Simulation summary

With ωB97M-V/SMD//B3LYP-D4 with no outer waters, we obtain for aqueous [Ce(C2HO4)(H2O)8]³⁺ (capped square antiprismatic, singlet, ligand bound by 1 carboxyl O, protonated at carboxyl O; ligand, in any protonation state: oxalate) a q_IAO(Ce) of 1.50 e, an IAO charge of oxalate of -0.36 e, an average IAO charge per water ligand of 0.23 e and a highest IAO charge on any H atom of 0.443 e.